Calculated properties

| Formula | Symmetry | System | Functional | Remark | Result | measured |
|---|---|---|---|---|---|---|
| orthorhombic Ni$_{4}$Nb$_{2}$O$_{9}$ | Pbcn | - | DFT-r2SCAN | - | mass per unit volume 5.96 g/cc; formation energy ΔE$_{cp}$ relative to the most competing phases 10 meV/atom; E$_{coh}$ per atom 5.79 eV/atom | - |
| V$_{3}$AlC$_{2}$ | P6$_{3}$/mmc | - | DFT-r2SCAN | - | volume 10.9 Å³ per atom | - |
| LaV$_{3}$O$_{9}$ | C222$_{1}$ | - | DFT-r2SCAN | - | formation enthalpy -2.82 eV/atom | - |
| RuAsTe | P2$_{1}$/c | - | DFT-HSE06 | - | calculated energy gap 1.66 eV | - |
| Zn$_{8}$GeSi$_{7}$Sb$_{16}$ (1 1 0) surface | I$\bar{4}$ | - | DFT-r2SCAN | - | γ$_{surf}$ 0.78 J/m^2 | - |
| Co$_{6}$Ge$_{2}$Si (1 0 0) surface | Amm2 | - | DFT-r2SCAN | - | work function φ 4.39 eV | - |
| MgZn2Te3 | Cc | (010) surface | band alignment in G0W0 (on r2SCAN's bands) | - | quasiparticle ionisation energy (IE) from G_0W_0 6.53 eV; G0W0 electron affinity 3.53 eV; G0W0 driving force for photocatalytic hydrogen evolution at pH 7 0.49 eV; G0W0 driving force for oxygen evolution at pH 7 1.28 eV; limiting driving force for water splitting at pH 7 on the most stable surface (G0W0) 0.49 eV | - |
| Sm$_{2}$Se$_{2}$S | Cmcm | - | r2SCAN+rVV10 | - | G 34 GPa; Young's modulus (Y) 90 GPa | - |
| kotoite-type Ni$_{3}$(BO$_{3}$)$_{2}$ | - | - | r2SCAN+U | - | calculated energy gap 3.68 eV | - |
| SrLaNiRuO$_{6}$ | Pc | - | DFT-r2SCAN | - | G 71 GPa; Young's modulus (Y) 186 GPa | - |
| SrTbF5 | C2/c | - | DFT-HSE06 | 4f levels left out | calculated energy gap 9.43 eV | - |
| Cs$_{12}$Pb$_{11}$BeBr$_{24}$Cl$_{12}$ | P1 | - | DFT-r2SCAN | - | formation enthalpy -1.58 eV/atom | - |
| Ag$_{24}$SbP$_{7}$Se$_{32}$ | Cm | - | r2SCANh | - | formation enthalpy -0.20 eV/atom | - |
| Y2Au | Pnma | (010) surface | DFT-r2SCAN | on (010), next to Y | E$_{a}$(CH$_{4}$(g) dissociative adsorption, r2SCAN) 0.475 eV; ΔE‡_diss(CH$_{4}$*, r²SCAN) 0.64 eV; E$_{TS}$(CH$_{4}$ dissociation, r²SCAN) 0.48 eV; E$_{ads}$(dissociated CH$_{4}$, adjacent fragments, r2SCAN) -0.98 eV | - |
| Bi$_{5}$Ga$_{2}$O$_{12}$ (1 1 $\bar{1}$) surface | C2/m | - | r2SCAN+rVV10 | - | work function φ 5.51 eV | - |
| η-MgZn2 | P63/mmc | - | DFT-r2SCAN | - | mass per unit volume 5.36 g/cc; formation energy ΔE$_{cp}$ relative to the most competing phases -21 meV/atom; E$_{coh}$ per atom 1.72 eV/atom; electronic DOS g(E$_{F}$) 0.21 per eV per atom | MgZn2 (η', distorted Ni2In (B8_2) type, P21/m): density 4.34 g/cm³ (density from lattice constants, precipitate in Al-Zn-Mg alloy, electron diffraction) |
| Mg$_{4}$Al | Immm | - | r2SCAN+rVV10 | - | compression modulus 46 GPa | - |
| Li2ZnGeO4 | Pc | - | DFT-HSE06 | - | calculated energy gap 5.05 eV | - |
| orthorhombic-I ZrO$_{2}$ | Pbca | - | DFT-r2SCAN | - | G 112 GPa; Young's modulus (Y) 288 GPa | ZrO2 (monoclinic, P21/c): shear modulus 97 GPa (polycrystal, extrapolated to zero porosity); ZrO2 (phase not stated): Young's modulus 210 GPa (approximate) |
| LaMo2SbO9 | C2/c | Sn on Sb's site | r2SCAN, against HSE06's band edges | - | defect donor level below the conduction band edge 2.54 eV; depth of the deepest CTL from the closest band edge 1.78 eV; dopant acceptor level above the VBM 1.78 eV | - |
| Ba2ZrF8 | Pnma | - | DFT-r2SCAN | - | formation enthalpy -4.22 eV/atom | - |
| VSi15(CN2)8N16 | P1 | - | DFT-r2SCAN | - | volume 13.1 Å³ per atom | - |
| Lu$_{6}$WO$_{12}$ | R$\bar{3}$ | Sn-on-Lu substitution | the study of a defect in HSE06 (with r2SCAN's lattice and size correction) | - | HSE06 acceptor ionisation energy of the defect, measured from the top of the valence band 4.00 eV; HSE06 ionization energy of the deepest defect level, measured from the nearer band edge 0.97 eV; tin donor binding energy below the conduction band edge with the HSE06 hybrid functional 0.97 eV | - |
| Mg$_{11}$Mn$_{2}$O$_{13}$ | P$\bar{1}$ | - | r2SCAN+U | - | mass per unit volume 3.90 g/cc; formation energy ΔE$_{cp}$ relative to the most competing phases 14 meV/atom | - |